Simulation summary

Calculations on orthorhombic manganese chromate (space group Cmcm) with r2SCAN yield a formation energy per atom of -1.98 eV atom⁻¹.
Calculations on Ni10Rh3H5 (space group C2/m) with r2SCAN yield a formation energy per atom of 0.05 eV atom⁻¹.
With r2SCAN+rVV10, we obtain for tetragonal Cr3Ni2Si (space group I41/a) a formation energy per atom of -0.21 eV atom⁻¹.
Calculations on rhombohedral Nb2FeCo3 (space group R-3m) with LDA yield a formation energy per atom of -0.21 eV atom⁻¹.
With PBE, we obtain for SrCa2CrO5 (space group I4/mcm) a formation energy per atom of -2.59 eV atom⁻¹.
With HSE06, we obtain for orthorhombic K2SiAs2 (space group Ibam) a formation energy per atom of -0.52 eV atom⁻¹.
Calculations on chalcopyrite silver aluminium sulfide with PBE yield a formation energy per atom of -0.77 eV atom⁻¹.
With r2SCAN, we obtain for monoclinic Na2EuScO4 (space group Cm) a formation energy per atom of -2.78 eV atom⁻¹.
Calculations on triclinic Mn9O8Cl2 (space group P1) with r2SCAN yield a formation energy per atom of -1.79 eV atom⁻¹.
With r2SCAN, we obtain for half-Heusler NbCoSn a formation energy per atom of -0.30 eV atom⁻¹.
Calculations on InAsF6 (space group R-3m) with r2SCAN yield a formation energy per atom of -2.26 eV atom⁻¹.
With r2SCAN, we obtain for cubic Sr2Rh4H13 (space group F-43m) a formation energy per atom of -0.35 eV atom⁻¹.
Calculations on monoclinic RbSbO2 (space group C2/c) with PBEsol yield a formation energy per atom of -1.53 eV atom⁻¹.
With r2SCAN, we obtain for orthorhombic PaVB4 (space group Cmmm) a formation energy per atom of -0.78 eV atom⁻¹.
Calculations on rhombohedral Cm2SeF4 (space group R-3m) with r2SCAN yield a formation energy per atom of -3.76 eV atom⁻¹.
Calculations on Gd3BiO4I4 (space group Amm2) with r2SCAN+rVV10 yield a formation energy per atom of -2.52 eV atom⁻¹.
Calculations on hexagonal lithium pertechnetate (space group P63mc) with PBE yield a formation energy per atom of -1.74 eV atom⁻¹.
Calculations on orthorhombic U9B2N9 (space group Cmmm) with r2SCAN yield a formation energy per atom of -1.42 eV atom⁻¹.
With r2SCAN+rVV10, we obtain for monoclinic CoMnPN3 (space group Cc) a formation energy per atom of -0.51 eV atom⁻¹.
With r2SCAN+U, we obtain for FeGaF6 (space group R-3) a formation energy per atom of -2.77 eV atom⁻¹.
Calculations on orthorhombic BaSi6ON8 (space group Pnnm) with r2SCAN yield a formation energy per atom of -1.53 eV atom⁻¹.
Calculations on FeAlO3 (space group Pna21) with r2SCAN yield a formation energy per atom of -2.47 eV atom⁻¹.
Calculations on Sb2TeSe (space group P3m1) with r2SCAN+rVV10 yield a formation energy per atom of -0.17 eV atom⁻¹.
Calculations on orthorhombic RbKFe2O4 (space group C2221) with r2SCAN yield a formation energy per atom of -1.79 eV atom⁻¹.
With r2SCAN, we obtain for trigonal Cs2PtIrO6 (space group P-3m1) a formation energy per atom of -1.08 eV atom⁻¹.
With r2SCAN+D4, we obtain for SbBrF2 (space group C2) a formation energy per atom of -1.87 eV atom⁻¹.
Calculations on RbInH (space group R-3m) with r2SCAN yield a formation energy per atom of -0.27 eV atom⁻¹.
With r2SCAN+rVV10, we obtain for hexagonal Gd2Mn2Cl (space group P63/mmc) a formation energy per atom of -0.69 eV atom⁻¹.
With r2SCAN, we obtain for Na3InThO5 (space group Cm) a formation energy per atom of -2.40 eV atom⁻¹.
Calculations on monoclinic Ca2MnTaO6 (space group P21/m) with r2SCAN yield a formation energy per atom of -3.03 eV atom⁻¹.
Calculations on triclinic Li2MgW2O8 (space group P-1) with r2SCAN yield a formation energy per atom of -2.53 eV atom⁻¹.
With PBE, we obtain for cubic LiPt (space group Fd-3m) a formation energy per atom of -0.41 eV atom⁻¹.